Al10CoMo (R-3) by DFT (LDA) => D(E) averaged from about 0.4 eV below to about 0.4 eV above EF 0.491 states/eV per atom
SbNbS4 (P2/m), sheet, 1 layer by PBE+D3(BJ) => D(E) averaged from about 0.2 eV below to about 0.2 eV above EF 0.187 states/eV per atom
In2SeS (Pmn21), (100) surface, 4.0 Å film by HSE06@PBE => E_vac − E_CBM 3.93 eV
(11-20) AlIn2SbAs2 surface (P3m1), slab thickness = 4.4 Å by DFT (PBE) => mean NN distance 2.567 angstrom, slab thickness d between the centres of the outermost atoms 3.268 angstrom, minimum atomic pair distance r_min 2.429 angstrom